DFT results

When the (S(N) + C(B)) complex in boron nitride in F-43m, no. 216 (charge +1, spin 1/2, about C3v symmetry, nucleus: N with 4 B at 1.53 to 1.58 Å, 4.39 Å from the atom with the most spin, mean of 3 alike) is calculated with PBEsol on HSE06 geometries (remark: the sign means little, as η is near 1), the quadrupolar coupling constant CQ for nitrogen-14 is 0.39 MHz. When the (Mg(Al) + Be(Al)) complex in wurtzite aluminium nitride (charge -1, spin 1/2, about Cs symmetry, nucleus: N with 1 Be at 1.83 Å, 2 Al at 1.90 Å and 1 Mg at 2.20 Å, with the most spin) is calculated with r2SCAN on HSE06 geometries, the quadrupolar coupling constant CQ for nitrogen-14 is 4.87 MHz and the local spin population from Voronoi analysis is 0.617 electrons.